Simulation summary

compound	case	method	bond distance of the new Se-Si bond in the product state [Å]	bond distance of the new H-Si bond in the product state [Å]
otherwise Cl-covered Si(001)-2×1	reaction H2Se(g) → SeH* + H* (dissociative adsorption) at the two atoms of one dimer (bare Si and bare Si), 2.36 nm² cell	r2SCAN+rVV10	2.28	1.49